{"formula": "ordered In0.5Ga0.5P0.75As0.25(010) surface", "sg": "Cm", "case": "10.1 Å thick film", "xc": "PBEsol", "ionization energy [eV]": 5.24}
{"formula": "CaGaI3(110) surface", "sg": "C2/m", "case": "19.4 Å thick film", "xc": "HSE06", "ionization energy [eV]": 6.28}
{"formula": "AuLaS2(010) surface", "sg": "C2/m", "case": "9.2 Å thick film", "xc": "HSE03", "ionization energy [eV]": 5.66}
{"formula": "Br5Fr2Na3(010) surface", "sg": "C2/m", "case": "9.3 Å thick film", "xc": "r2SCAN+rVV10", "ionization energy [eV]": 6.08}
{"formula": "CsK2O4Os(100) surface", "sg": "I-4m2", "case": "16.0 Å thick film", "xc": "r2SCAN+rVV10", "ionization energy [eV]": 3.25}
{"formula": "CKNSe(010) surface", "sg": "P2_1/c", "case": "7.5 Å thick film", "xc": "LDA", "ionization energy [eV]": 5.68}
{"formula": "PbS2SeSn2(100) surface", "sg": "Cmc2_1", "case": "11.3 Å thick film", "xc": "LDA", "ionization energy [eV]": 4.74}
{"formula": "AlFrPo2(100) surface", "sg": "C2/c", "case": "11.2 Å thick film", "xc": "HSE06", "ionization energy [eV]": 4.60}
{"formula": "Fr2Se3(110) surface", "sg": "Cmc2_1", "case": "13.0 Å thick film", "xc": "r2SCAN", "ionization energy [eV]": 3.80}
{"formula": "Pb2S3Sn(100) surface", "sg": "Pmmn", "case": "12.4 Å thick film", "xc": "r2SCAN", "ionization energy [eV]": 4.53}
{"formula": "AlBaHSn(11-20) surface", "sg": "P3m1", "case": "11.4 Å thick film", "xc": "r2SCAN", "ionization energy [eV]": 3.87}
{"formula": "ordered Ga0.4Al0.6P(11-20) surface", "sg": "R3m", "case": "3.9 Å thick film", "xc": "PBEsol", "ionization energy [eV]": 5.84}